First-principles data

Formula & Space group & System & Theory & Remark & Result \\
\hline
cassiterite (SnO$_2$) & - & complex of a nitrogen dopant on an oxygen site and a gallium dopant on a tin site, charge -1, spin 1/2, about C2v symmetry, nucleus: O with 3 Sn at 2.04 to 2.09 Å, 2.71 Å from the atom with the most spin & PBEsol on HSE06 geometries & - & isotropic ¹⁷O hyperfine coupling a 6.71 MHz; axial ¹⁷O hyperfine coupling b (A∥ = a + 2b) -1.77 MHz; quadrupole coupling eQVzz/h of ¹⁷O 6.01 MHz; net spin on the atom (in its Voronoi cell) 0.004 electrons \\
a free-standing (111) film of 6 cation layers cut from polar orthorhombic (Pca21) Hf0.5Zr0.5O2 & - & polar axis c, Hf and Zr in alternate planes, with 1 × (OH⁻ added on the positive face and H⁺ added on the negative face), doped with 2 Gd for Hf and 1 O vacancy per 45 Å² cell, dopants in the outermost cation layer at the polarization's positive face & one-shot HSE06 on r2SCAN+rVV10 orbitals and geometries & not checked against measurements; includes a lasting rearrangement of the host & solution energy (taking up bixbyite Gd2O3 and giving off monoclinic HfO2) -0.970 eV per Gd \\
crystalline InGaZnO$_4$ (R3m) at a substitutional Ti doping level of 3.1×10²¹/cm³ (Zn-site fraction 25%) & - & layered Ga/Zn ordering, periodically repeated neutral impurities of C$_s$ symmetry, r2SCAN lattice of the pure host crystal, spin-orbit coupling not included & HSE06 on r2SCAN geometries & this method missed its lab check; another form is close in energy, and other methods may prefer it & theoretical change in the band gap (undoped host with as many electrons in jellium) -0.244 eV; rise of the absorption edge (undoped host with as many electrons in jellium) 1.878 eV; optical effective mass (undoped host with as many electrons in jellium) 0.610 m_e; unscreened plasma energy (undoped host with as many electrons in jellium) 2.63 eV \\
amorphous mixed oxide of indium, gallium and zinc in the atomic proportions 5:1:3 & - & O atom (bonded to 1 In, 1 Ga and 2 Zn; 3.43 Å from the defect) at interstitial H (charge +1; as a hydroxyl; nearest metals Zn at 2.3 Å, Zn at 2.4 Å, Zn at 2.6 Å, In at 2.8 Å and Zn at 3.0 Å) & r2SCAN & not checked against measurements; a learned potential made the glass; without the cell's charged background, about 0.2 eV higher per unit of positive charge; with the core hole its sign may differ & initial-state O 1s binding-energy shift (relative to its element's mean in the defect-free film) 0.20 eV; initial-state O 1s binding-energy shift (relative to the same atom without the defect) 0.01 eV \\
near-interfacial V_O defect with one F atom added, a-Al$_2$O$_3$ on a-SiO$_2$ & - & 1.2 Å deep in a-Al$_2$O$_3$, measured from interface 2 & HSE06 & one site in one model; not checked against measurements & binding energy (positive if bound) relative to a free F atom (charge +1 before and after) 6.68 eV; binding energy (positive if bound) relative to a free F atom (Fermi level at the CBM of amorphous Al2O3) 3.18 eV \\
4H-SiC & P63mc & B on C's site next to P on C's site, 4H polytype, charge +1, spin 1/2, on the quasi-cubic site of C and the quasi-cubic site of C, about C1 symmetry, nucleus: Si with 3 C at 1.87 to 1.88 Å and 1 B at 2.01 Å, 2.01 Å from the atom with the most spin & HSE06 & the isotropic part lacks core polarization & principal ²⁹Si hyperfine value (smallest in size) -14.1 MHz; principal ²⁹Si hyperfine value (middle in size) -15.7 MHz; principal ²⁹Si hyperfine value (largest in size) -85.1 MHz \\
A-type La$_2$O$_3$ & - & vanadium dopant on a lanthanum site, net spin moment: 3 μB for charge -1, 4 μB for charge -2, metastable defect configuration for charge -1 & DD-r2SCAN & it has rearranged away from the named sites & transition level above valence band (-1/-2) 5.23 eV; transition level below conduction band (-1/-2) 0.80 eV \\
amorphous mixed oxide of indium, gallium and zinc in the atomic proportions 5:1:6 & - & O atom (bonded to 1 In and 3 Zn; 2.98 Å from the defect) at interstitial H (charge +1; as a hydroxyl; nearest metals Zn at 2.4 Å, In at 2.5 Å, In at 2.6 Å, In at 2.7 Å and In at 3.0 Å) & r2SCAN & such values missed their lab check; a learned potential made the glass; the structure isn't a minimum in HSE06 & quadrupole coupling C_Q of ¹⁷O -1.12 MHz; field-gradient asymmetry η 0.27 \\
wurtzite BeO & P63mc & Pb on Be's site & r2SCAN & - & Bader charge of the Pb atom (defect charge +2) 2.10 e; Bader charge of the Pb atom (defect charge +1) 1.66 e; Bader charge of the Pb atom (defect charge 0) 1.31 e; Bader charge of the Pb atom (defect charge -1) 0.74 e; Bader charge of the Pb atom (defect charge -2) 0.08 e; Bader charge of the Pb atom (defect charge -4) -1.22 e \\
a single Cu adatom at a B step (with a triangular microfacet) of Os(0001) & - & - & RPBE & - & energy at the step's foot relative to the terrace -0.370 eV \\
amorphous In-Ga-Zn oxide (In:Ga:Zn = 10:1:1) & - & Zn atom (bonded to 4 O; 2.08 Å from the defect) at an O vacancy (charge 0; the missing O was bonded to 2 Ga and 1 Zn; nearest metals Ga at 1.5 Å, Ga at 1.7 Å, Zn at 2.1 Å, Ga at 3.2 Å and In at 3.5 Å) & LAK on r2SCAN geometries & such values missed their lab check; a learned potential made the glass; it may ionize in a larger cell & quadrupole coupling C_Q of ⁶⁷Zn 22.5 MHz \\
ZrC & Fm$\bar{3}$m & pure shear stress on the (110) plane in the [1$\bar{1}$0] direction & PBEsol & not checked against measurements; in r2SCAN an instability sets in before the peak & engineering shear strain at the peak stress 28 % \\
an O vacancy near the interface of amorphous Al2O3 on ZnO(11-20) & - & 2.3 Å into the ZnO from interface 1, at a site bonded to 4 Zn, Fermi level at the VBM of ZnO, against O2 molecules & HISS & one site in one model; not checked against measurements & formation energy (charge +2) -1.20 eV; formation energy (charge +1) 1.90 eV; formation energy (charge 0) 4.51 eV \\
Ge(100)-(2×1), with one H on each dimer atom & - & recoil ejection of H from the surface, kick 25° from the outward normal at a random open azimuth to the H atom, which has 1 H-Ge bond to the surface and is outermost, 1.28 nm² cell at 0 K, one trajectory after a recoil of 3.262 eV & r2SCAN molecular dynamics & - & kinetic energy of the H along the normal (at 2.73 fs) 1.60 eV; kinetic energy of the H along the normal (at 6.02 fs) 0.66 eV; kinetic energy of the H along the normal (at 12.08 fs) 0.25 eV \\
TS2 for cleavage of the Al–P bond of the AlP model cluster Al(OH)$_2$(H$_2$O)-PH$_2$ by HCl in water & - & 3 further explicit waters, etchant at 1 mol/L, its parts already together, a path on which the metal first binds the new group; at this point: H transfer & ωB97M-V/SMD//B3LYP-D4 & - & Al-P Wiberg bond order (bond to the leaving group) 0.67; intrinsic atomic orbital charge on the central Al 1.23 e; intrinsic atomic orbital charge on the leaving P -0.12 e \\
the aqueous conversion of [Ti(C6H4O2)2(OH)2]²⁻ (distorted octahedral, singlet, ligand bound by 4 phenolic O) to [Ti(C6H4O2)(C6H5O2)(OH)3]²⁻ (octahedral, singlet, ligand bound by 3 phenolic O, protonated at phenolic O) & - & balanced by liquid water; ligand, in any protonation state: catecholate & PBE0-D3(BJ)/SMD//B3LYP-D4 with no outer waters & not checked against measurements & standard Gibbs energy change at 25 °C 32.6 kJ/mol \\
aqueous cleavage of the Ga-O bond of Ga(OH)2(H2O)-OZn(OH)(H2O)2 (a cluster model of an oxide of In, Ga, Zn or Sn, such as IGZO or ITO) by HF with H3O⁺ & - & reactants plus 3 explicit H2O, preformed etchant complex conc. 1 M, incoming group attaches to the metal first & ωB97M-V/C-PCM//B3LYP-D4 & this method missed its lab check; the metal has fewer neighbors than in many solids, so may react far more easily than its film; the metal may hold too few waters; ωB97M-V's barriers on metals are below measured ones; forms with a further bridge, which can be much lower, were left out & Gibbs energy barrier at 25 °C (largest rise from the reactants or any minimum reached first) 56.9 kJ/mol; log10 of the Eyring rate per bond in s⁻¹ (25 °C, 1 mol/L of preassociated etchant) 2.8 \\
As$_2$Se$_3$ in the amorphous state & - & reaction As-Se + HF → As-F + H-Se of one molecule with one As-Se bond, attack on As bonded to 3 Se, cleaving one typical 2.41 Å bond to Se that bridges 2 As at 94° & r2SCAN+rVV10 & this method missed its lab check on reaction energies; a learned potential made the glass & free energy of reaction (each gas at 1 bar, 25 °C) 0.78 eV; free energy of reaction (each gas at 1 bar, 400 °C) 1.26 eV; free energy of reaction (each gas at 1 bar, 900 °C) 1.87 eV \\
wurtzite GaN & - & complex of the fluorine interstitial and a phosphorus dopant on a nitrogen site, charge -1, Cs symmetry, local vibrational mode: the 9th highest of 9, mainly a stretch of Ga-F, in a phonon gap & r2SCAN & the structure may be metastable in r2SCAN & share of the mode's kinetic energy (on the defect's F) 0.25; share of the mode's kinetic energy (on a Ga 1.95 Å from the defect's F, the higher in share of 2 such) 0.05; share of the mode's kinetic energy (on a Ga 1.95 Å from the defect's F, the lower in share of 2 such) 0.04; share of the mode's kinetic energy (on a Ga 2.12 Å from the defect's F) 0.04; angle of the motion from the c axis (for the defect's F) 58 degrees \\
Si-I & - & complex of selenium at a substitutional site and indium at a substitutional site, charge 0, spin 1/2, about C3v symmetry, nucleus: Si with 4 Si at 2.36 Å, 3.71 Å from the atom with the most spin, mean of 6 alike & r2SCAN on HSE06 geometries & probably depends on the cell's size & net spin on the atom (in its Voronoi cell) 0.014 electrons \\
the reaction Ni(tmeda)Cl2* → NiCl2* + tmeda* on Al/Ni-terminated NiAl(110) precovered with 6.1 Cl per nm² & - & 1.64 nm² cell, tmeda: tetramethylethylenediamine & harmonic transition-state theory on r2SCAN+rVV10//rev-vdW-DF2 & the same calculation in rev-vdW-DF2 missed its lab check on clean surfaces' barriers; the barrier may be too high, as the path starts above the reactants' lowest state; the search may have missed a lower arrangement of the layer; the path may rise further; only an estimate, as no saddle converged; may be too fast, as any rise to the separated fragments isn't counted; may be bound too weakly, as this method favours another spin & log10 of the forward rate constant in s⁻¹ (200 °C) 7.1; log10 of the forward rate constant in s⁻¹ (300 °C) 8.0; log10 of the forward rate constant in s⁻¹ (400 °C) 8.7 \\
amorphous indium-gallium oxide (1:1 In:Ga) & - & In atom (bonded to 5 O; 3.38 Å from the defect) at an O vacancy holding one H (charge -1; as H on metal; the missing O was bonded to 2 In and 2 Ga; nearest metals Ga at 2.3 Å, In at 2.3 Å, Ga at 2.5 Å, In at 2.7 Å and Ga at 2.8 Å) & HSE06 on r2SCAN geometries & such values missed their lab check, which had only other elements; a learned potential made the glass; it may ionize in a larger cell; metals trap two of the electrons, and in HSE06 such forms are almost never as stable as charge +1 & quadrupole coupling C_Q of ¹¹⁵In 124 MHz \\
diffusion of the interstitial N along the coincidence interface of tetragonal MoSi2(110) with N-terminated wurtzite AlN(000-1) & - & matched at 4:9 surface cells, rotated by 0.1°, AlN strained by -2.8% and -3.1% & r2SCAN & this method missed its lab check; an idealized interface & segregation energy from the same defect in bulk MoSi2 (negative if bound) -3.89 eV \\
the reaction Si2H6* → 2 SiH3* on Si-terminated TaSi2(10-12) precovered with 6.5 I per nm² & - & 1.53 nm² cell & r2SCAN+rVV10//rev-vdW-DF2 & the same calculation in rev-vdW-DF2 missed its lab check on clean surfaces' barriers; the surface itself rearranges; an adsorbed state may be short-lived; the layer rearranges into a higher form than its reference, and a lower one may exist; the search may have missed a lower arrangement of the layer; no saddle, and the path may rise further & energy of the proposed path's top above the adsorbed reactant 1.65 eV \\